Computed values

| Compound | Space group | System | Theory | Remark | Highest optical phonon frequency at Γ [cm^-1] |
|---|---|---|---|---|---|
| GaSbO4 (gallium antimonate) | P2/c | - | HSE06 hybrid DFT | without LO-TO splitting | 797 |
| AlLaSeS | Pm | -0.8% isotropic strain within the (001) plane | HISS | without LO-TO splitting | 344 |